| Crystal | Case | Theory | Remark | Minority-channel Mn d-level centroid in the conduction band, E − E_VBM [eV] | Bottom of the Mn d level in the conduction band in the minority-spin channel, referenced to the valence band maximum [eV] | top of the minority-spin-channel Mn d band inside the conduction band, referenced to the VBM [eV] | Occupancy f of the Mn-d level in the CB (minority spin) [%] | Share on Mn of the minority-spin Mn d level in the conduction band [%] |
|---|---|---|---|---|---|---|---|---|
| rhombohedral InGaZnO₄ (R3m) with Mn substituting for 11.1% of the Ga (1.4×10²¹ dopants per cm³) | ordered uncharged dopants in a crystal with separate gallium and zinc layers, r2SCAN-optimized lattice of the undoped material, spin-orbit effects ignored | r²SCAN | not checked against measurements; the valence band edge is ill-defined | 4.02 | 3.74 | 4.69 | 0.0 | 74 |